Computed values

We ran optB88-vdW on the (001) surface of eta-Sn4Au in #68 (13.0 Å film) and found that its work function is 4.30 eV.